Calculated properties

Y2MgMoO6 [P21/c] was studied in r²SCAN, where its formation energy equals -3.1 eV per atom.

CrV2O5 [#9] was studied in r2SCAN+U, where its largest atomic moment equals 2.43 μB, its magnetisation equals 0.86 T and its lead of parallel spins over the best other order equals 5 meV per magnetic atom.

Within r2SCAN+U, lithium iron fluorosulphate [#1] is found to have a volume of 11 Å³ per atom.

Within rev-vdW-DF2, BiGaCl6 [#8] is found to have a density of 3.41 g/cm³ and an energy above competing phases of 40 meV/atom.

Within r²SCAN, CuZr2MoN4 [#1] is found to have a density of 6.67 g/cm³, an energy above competing phases of 88 meV/atom, a cohesive energy of 6.14 eV/atom and a states at Fermi level of 0.09 per eV per atom.

Ca2RuIn [#156] was studied in r²SCAN, where its formation energy equals -0.3 eV per atom.

Fe3Ni3Sb4 [C2/m] was studied in r2SCAN+rVV10 (remark: the magnetic order is undecided), where its largest atomic moment equals 2.87 μB, its magnetisation equals 0.57 T, its size of the spin polarisation at Fermi level equals 11 % and its lead of parallel spins over the best other order equals 0.0 meV per magnetic atom.

Fr2TlSb [#225] was studied in r²SCAN, where its formation energy equals -0.2 eV per atom.